DFT results

Ba₂La₂NiO₁₂Te₂ [R3̄] by r2SCAN+U → paramagnetic Curie temperature θp -42 K
BaF₄OV [Fdd2] by r2SCAN+U → paramagnetic Curie temperature θp 1.8 K
NiO₈V₃ [P1] by r2SCAN+U → paramagnetic Curie temperature θp 3.5 K
F₄Fe₃O₂ [C2/m] by r2SCAN+U → paramagnetic Curie temperature θp -679 K
CCrGeV [P3̄m1] by r²SCAN (remark: With all its spins parallel, the crystal lies 72 meV per spin above this order in r2SCAN, which is far more than in the model. So its spins don't follow the model, and none of these values can be relied on) → paramagnetic Curie temperature θp 575 K
AgF₆KLi [C2] by r²SCAN → paramagnetic Curie temperature θp -0.68 K
Cr₄F₁₁O [P1] by r2SCAN+U → paramagnetic Curie temperature θp 560 K
Br₂ClFe [Imm2] by r2SCAN+U+rVV10 → paramagnetic Curie temperature θp -52 K
FeSbO2Br [P21] by r2SCAN+U+rVV10 → paramagnetic Curie temperature θp -12 K
BaMnS₂ [P4/nmm] by r²SCAN → paramagnetic Curie temperature θp -616 K
Fe₂ScZr [Fm3̄m] by r²SCAN (remark: With all its spins parallel, the crystal lies 5.4 meV per spin above this order in r2SCAN, which is far more than in the model. So its spins don't follow the model, and none of these values can be relied on) → paramagnetic Curie temperature θp 1260 K
Al₂NiS₄ [R3̄m] by r2SCAN+rVV10 → paramagnetic Curie temperature θp -9.2 K